DFT results

crystal, space group, system, functional, remark, result
"amorphous multicomponent oxide with In, Ga and Zn cations in a mole ratio of 2:2:1", -, "Ga atom (bonded to 4 O at 1.85 to 1.89 Å), defect-free, quenched sample 7", r2SCAN with semicore states, such values missed their lab check; a learned potential made the glass, ⁷¹Ga quadrupolar coupling constant C_Q 27.9 MHz
isobutene adsorbed on α-cristobalite SiO2(101) with 4.9 single silanols per nm², -, "coverage 0.61 per nm², intact", r2SCAN+rVV10, -, minimum non-bonding separation of adsorbate C from surface H 2.11 Å
MoClI⁺ formation from gaseous MoOClI⁺ by neutral loss of O, -, -, ωB97M-V//ωB97X-D3(BJ), not checked against measurements, energy change on dissociation at 0 K 5.90 eV
bare (110) face of RuAl, -, "Br atom (bonded to H, and to Ru of the surface) of intact adsorbed HBr, coverage 1.00 per nm²", PBEsol ΔSCF on r2SCAN+rVV10 geometries, "its lab check passed, but had no case like this; at best metastable, as a reacted form is lower", BE(Br 3d5/2) relative to the Fermi edge with single-line experimental calibration 70.68 eV
Al₂O₃ in the amorphous state, -, "one Ar atom, at one cell's bottleneck, in a ring of 6 Al and 6 O atoms, centred 1.42 Å from the nearest atom of the undisturbed glass, closest contact Ar to Al 2.45 Å", r2SCAN+rVV10, not checked against measurements; a learned potential made the glass; bonds of the glass change; counted from a lower form of the glass, "diffusion activation energy E_D (maximum along the most favourable pathway through the glass, measured from the most stable site) 3.19 eV"
InGaZnO₄ in the amorphous state, -, "Ga atom (bonded to 5 O; 3.82 Å from the defect) at an O vacancy (charge 0; the missing O was bonded to 3 In and 1 Zn; nearest metals Zn at 1.6 Å, In at 1.6 Å, In at 2.3 Å, In at 2.5 Å and Ga at 3.6 Å)", r2SCAN, "such values missed their lab check; a learned potential made the glass; the sign means little, as η is near 1", ⁷¹Ga quadrupolar coupling constant C_Q -13.7 MHz; electric field gradient asymmetry parameter 1
isolated neutral Ar–W atom pair, -, "lowest electronic state found, head-on collision, by centre-of-mass energy", scalar-relativistic CCSD(T), not checked against measurements, distance of closest approach at 300 eV 0.837 Å; distance of closest approach at 1000 eV 0.598 Å; distance of closest approach at 3000 eV 0.424 Å
"amorphous multicomponent oxide with In, Ga and Zn cations in a mole ratio of 3:1:2", -, "O atom (bonded to 3 Ga; 2.70 Å from the defect) at an O vacancy holding one H (charge -1; as H on metal; the missing O was bonded to 2 In and 1 Ga; nearest metals Ga at 1.8 Å, In at 2.2 Å, In at 2.4 Å, Ga at 3.4 Å and Zn at 3.5 Å)", r2SCAN, "such values missed their lab check; a learned potential made the glass; it may ionize in a larger cell; metals trap two of the electrons, and in HSE06 such forms are almost never as stable as charge +1", ¹⁷O quadrupole coupling C_Q (eQV_zz/h) 5.80 MHz; electric field gradient asymmetry parameter 0.22
CrB-type YGe, Cmcm, "r2SCAN structure, axes c < a < b", PBEsol + Boltzmann transport with a constant mean free path, the same calculation in r2SCAN missed its lab check; a component's sign depends on the scattering that is assumed; so anisotropic that a polycrystal's value can lie far from the mean, "low-field Hall coefficient R_0 for H ∥ a at T = 295 K -0.492 ×10⁻¹⁰ m³/C; ordinary R_H at 295 K (H ∥ b, low-field limit, negative if electron-like) 1.29 ×10⁻¹⁰ m³/C; normal Hall coefficient at 295 K in a weak magnetic field parallel to c (negative for n-type conduction) 4.43 ×10⁻¹⁰ m³/C; ordinary R_H at 295 K (low-field limit, directional average, negative if electron-like) 1.74 ×10⁻¹⁰ m³/C"
amorphous Si3N4 with 4.3 NH2 and 4.3 NH per nm², -, "reaction N-H* + Ru(tmm)(CO)3 → N-Ru(CO)3(tmm·H)* (Ru(tmm)(CO)3 = tricarbonyl(trimethylenemethane)ruthenium) at a full inhibitor layer of hexafluoroacetylacetone (enol) (bound by Hhfac + NH2* → C5HO2F6* + NH3; 1.7 per nm²), less one molecule per cell,, 1.16 nm² cell, gas at 10 Pa", transition-state theory on rev-vdW-DF2//r2SCAN+rVV10, "not checked against measurements; its edge-sharing tetrahedra may be unusually reactive; one patch of a glass that a learned potential made; the product can fall back, so it assumes a further step that takes 1 s; the slab has a lower form; with estimated vibrations", "log10 of the net rate per site in s⁻¹ at 150 °C, ignoring competing reactions -10.5; log10 of the net rate per site in s⁻¹ at 250 °C, ignoring competing reactions -11.1; log10 of the net rate per site in s⁻¹ at 350 °C, ignoring competing reactions -11.5"
Mo(CO)₆(a) → Mo(CO)₅(a) + CO(a) on hydrogen-precovered molybdenum (110) at 11.4 H nm⁻², -, 1.75 nm² cell, harmonic transition-state theory on optB88-vdW//rev-vdW-DF2, "the same calculation in rev-vdW-DF2 missed its lab check on clean surfaces' barriers; may be too fast, as any rise to the separated fragments isn't counted", "log10(k_1/s⁻¹), forward step, T = 200 °C 12.4; log10(k_1/s⁻¹), forward step, T = 300 °C 12.5; log10(k_1/s⁻¹), forward step, T = 400 °C 12.6; log10 of the reactive sticking probability at 300 °C, assuming no blocking by the layer 0.0"
alpha-arsenic telluride, -, "Hf_As, on the 4i site with 6 Te neighbours at a mean 2.87 Å, in the growth that favours it most, with chemical potentials relative to the elements of -2.98 eV for Hf and 0 eV for As", r2SCAN+rVV10 with HSE06 band edges, not checked against measurements, formation energy at the VBM for charge state +1 0.12 eV; defect formation energy at mid-gap 0.50 eV
wurtzite aluminum nitride, P6₃mc, "Hᵢ, charge +1, C3v symmetry", RPBE at r2SCAN's lattice, -, bond length r(H–N) in the defect centre 1.016 Å; d(H···N) from the defect H to the closest acceptor it faces 2.545 Å
Al(CH3)3 adsorbed on Al-terminated θ-CuAl2(001) precovered with 2.2 hfac per nm², -, "1.83 nm² cell, hfac: hexafluoroacetylacetonate", rev-vdW-DF2, the layer rearranges into a lower form than its reference; the search may have missed a lower arrangement of the layer, q_Bader(ads) 0.07 e; ΔΦ (after minus before adsorption) -0.29 eV; highest harmonic vibrational frequency of the adsorbate 3099 cm-1
a shorted capacitor of polar (Pca21) Hf0.5Zr0.5O2 (001) between W(110) electrodes, -, "8 cation planes thick, ordered alloy, bcc W strained to fit the film, abrupt single-domain model, polarization counted from cubic fluorite, with Nb in place of all the outermost cations and 1/2 O added for each outermost cation at its top interface, polarized toward the top interface, at the interface that the polarization points toward", r2SCAN+rVV10, not checked against measurements, number of contacts per unit area between film O and electrode W atoms 15.1 per nm²; smallest interatomic separation between film-side O and electrode-side W 1.98 Å; interatomic distance averaged over O(film)···W(electrode) contacts 2.12 Å; number of contacts per unit area between film Nb and electrode W atoms 26.5 per nm²; smallest interatomic separation between film-side Nb and electrode-side W 2.67 Å; interatomic distance averaged over Nb(film)···W(electrode) contacts 3.20 Å
the gas-phase reaction Li(NEtMe) → Li + NEtMe, -, -, ωB97M-V//PBE0-D3(BJ), not checked against measurements, "bond dissociation enthalpy at 298 K 247.9 kJ mol⁻¹; free energy change ΔG for the reaction at 298 K, 1 bar 211 kJ mol⁻¹; free energy change ΔG for the reaction at 500 K, 1 bar 185 kJ mol⁻¹; free energy change ΔG for the reaction at 700 K, 1 bar 161 kJ mol⁻¹"
a Si vacancy near the interface of HfO2 on Si(001), -, "4.6 Å into the Si from interface 1, the upper (001) face of Si against HfO2, at a site bonded to 4 Si", HSE06, one site in one model; the defect moves or rebonds away from this site; not converged with the cell's size; this method missed its lab check, "thermodynamic charge-state transition energy (0/-1) from the top of the silicon valence band 0.98 eV; trap level depth E_c − E_t for the 0/-1 transition, relative to E_c of silicon 0.15 eV; E(0/-1) − E_V, with E_V of amorphous HfO₂ 3.20 eV; conduction band minimum of amorphous HfO₂ minus the (0/-1) charge transition level 2.35 eV"
zinc-blende gallium arsenide, F4̄3m, "Nᵢ, charge -1", HSE06 (partly with r2SCAN force constants) + T-matrix, "not checked against measurements; the defect's scattering is probably a little low; a weak resonance can come from the cell's size; from a small supercell, whose images affect the defect strongly; rough, as an atom is too loosely held to be harmonic", resonant frequency of phonon–defect scattering 1.4 THz
bare Ru(0001), -, "reaction [C2H5O]* + Ru(dmbd)(CO)3 → [C2H5O]Ru(dmbd)(CO)2* + CO (Ru(dmbd)(CO)3 = tricarbonyl(2,3-dimethylbutadiene)ruthenium) at a full inhibitor layer of ethanol (bound by EtOH → C2H5O* + ½ H2; 5.7 per nm²), less one molecule per cell,, 1.57 nm² cell, gas at 10 Pa", transition-state theory on rev-vdW-DF2//r2SCAN+rVV10, "not checked against measurements; from a constrained structure, not a true saddle; the top may be a constrained point on the way into the layer; with estimated vibrations", "log10 of the net rate per site in s⁻¹ at 150 °C, ignoring competing reactions -16.0; log10 of the net rate per site in s⁻¹ at 250 °C, ignoring competing reactions -13.5; log10 of the net rate per site in s⁻¹ at 350 °C, ignoring competing reactions -11.7"
orthorhombic NbRuP, Pnma, "r2SCAN structure, axes b < a < c", LAK + Boltzmann transport with a constant mean free path, not checked against measurements, "transverse orbital magnetoresistance Δρ/ρ at Bλ = 100 T nm (averaged over three axes) 2.0 %; transverse orbital magnetoresistance Δρ/ρ at Bλ = 1000 T nm (averaged over three axes) 70 %; longitudinal orbital MR (three-axis average, field × mean free path = 100 T nm) 0.68 %; longitudinal orbital MR (three-axis average, field × mean free path = 1000 T nm) 12 %"
gas-phase reaction Cu(hfac)(PF3) → Cu(hfac) + PF3, -, hfac: hexafluoroacetylacetonato, ωB97M(2)//PBE0-D3(BJ), this method missed its lab check, bond dissociation enthalpy at 298 K 156.4 kJ mol⁻¹
unsupported (011) nanosheet comprising 8 cationic layers of orthorhombic Pca21-ZrO₂, -, "polar axis c, with 1 × (F⁻ added on the positive face and H⁺ added on the negative face) per 38 Å² cell", r2SCAN+rVV10, not checked against measurements, "vertical distance from cation layer 7 to cation layer 8, counted from the surface with positive bound charge 1.619 Å"
anatase-type TiO₂ with Si occupying 4 of the Ti sites in 8 formula units, -, "one quasi-random cell, stress-free, space group P2221, the ideal anatase cell's axes a ≤ b, single domain at 0 K and fixed strain", LDA, the same calculation in r2SCAN+rVV10 missed its lab check; a very soft mode makes the permittivity uncertain along one axis, average static permittivity ⟨ε_s⟩ 18.5; static κ along the a axis 20.7; static permittivity in the b direction 20.7; static dielectric constant along c 14.2
the asymmetric 48.9° grain boundary (1 -4 0)/(-10 -2 7) (Σ51) in fcc Cu, -, -, RPBE, not checked against measurements, GB energy 0.8 J m-2
an extra Mo atom in amorphous La2O3, -, Fermi level at mid-gap, HSE06 on r2SCAN geometries, not checked against measurements; a learned potential made the glass; this method may prefer other sites, ground-state charge state 5 e
gas-phase oxidative addition Ru(cymene) + SiH4 → RuH(cymene)(SiH3), -, cymene: p-cymene, ωB97X-D3(BJ), -, "bond distance d(Si–H) (reactant 2, reacting bond) 1.48 Å; MBO of the reacting Si–H bond in reactant 2 0.96; charge on the silicon centre in the second reactant by Hirshfeld partitioning 0.29 e"
"the aqueous cleavage of the Zn-O bond of Zn(OH)(H2O)2-OZn(OH)(H2O)2 (a cluster model of an oxide of In, Ga, Zn or Sn, such as IGZO or ITO) by NH2OH (by its O)", -, "3 further explicit waters, etchant at 1 mol/L, a path on which the metal first binds the new group", ωB97M-V/SMD//B3LYP-D4, "this method missed its lab check; includes the metal's uptake of water; the metal may hold too few waters; forms with a further bridge, which can be much lower, were left out", "relative electronic energy of the pre-reactive complex (separated reactants set to zero) -83.0 kJ mol⁻¹; electronic energy ΔE of the first TS (formation of the zinc-oxygen bond) with the isolated reactants as zero -55.3 kJ mol⁻¹; electronic energy ΔE of the intact-bond intermediate with a new non-aqua ligand on the metal, measured from the isolated reactants -81.2 kJ mol⁻¹; electronic energy change from the isolated reactants to transition state 2 (Zn-O bond dissociation) -49.1 kJ mol⁻¹; relative electronic energy of the product complex (separated reactants set to zero) -53.4 kJ mol⁻¹"
B segregant at the coincidence interface between Cu(111) and β-Si₃N₄(0001), -, "one solute atom per 0.50 nm², matched at 9:1 surface cells, rotated by 0°, Si3N4 strained by -0.3% and -0.3%", r2SCAN, "not checked against measurements; an idealized interface, with no sites tried inside the Si3N4; the fracture surfaces are metastable; may not be fully relaxed; the conductor would break within itself first; includes a transfer of charge that parted faces wouldn't have", "E_seg,FS (interstitial site in bulk Cu, solute on the Si₃N₄ fracture surface, negative if favourable) -2.70 eV"
rutile GeO2, P42/mnm, "In on Ge's site, charge -1, no free-carrier scattering, 1e20 defects/cm³, averaged over directions", PBEsol (partly with r2SCAN force constants) + T-matrix and Boltzmann transport, the same calculation in r2SCAN missed its lab check on dopants that give free carriers, "κ_L (300 K, defect mass perturbation only) 41.9 W/(m K)"
ScAg2, I4/mmm, -, RPBE + Boltzmann transport with electron-phonon scattering, the same calculation in r2SCAN missed its lab check, "electrical resistivity due to phonon scattering at 295 K, current along a 9.66 μΩ-cm; phonon-limited electrical resistivity along c at 295 K 9.37 μΩ-cm; phonon-limited resistivity 3/Tr(σ) at 295 K 9.56 μΩ-cm; electron mean free path λ at 295 K, from the ρλ product and the phonon-limited resistivity 17.3 nm"
an isolated pair of neutral Pd and Au atoms, -, "lowest electronic state found, relative to the separate atoms", scalar-relativistic CCSD(T), not checked against measurements, interaction energy at a separation of 1.6 Å 19.30 eV; interaction energy at a separation of 1.8 Å 6.539 eV; interaction energy at a separation of 2 Å 1.182 eV; interaction energy at a separation of 2.2 Å -0.873 eV; interaction energy at a separation of 2.4 Å -1.474 eV
gas-phase dissociative electron attachment e⁻ + AsH(NMe2) → As(NMe2) + H⁻, -, -, ωB97M-V//ωB97X-D3(BJ), not checked against measurements; a ground state's spin is unsure, thermochemical threshold E_th(0 K) 2.16 eV